When Mg$_2$CdZn$_2$Se$_5$ (R3m) ((0001) in-plane biaxial strain of +1%) is calculated with DFT (r2SCAN), the strain perpendicular to the (0001) plane is -0.716 %.
When 4H-ZnS (P6$_3$mc) ((0001) in-plane biaxial strain of +2.4%) is calculated with DFT (PBEsol), the strain perpendicular to the (0001) plane is -1.481 %.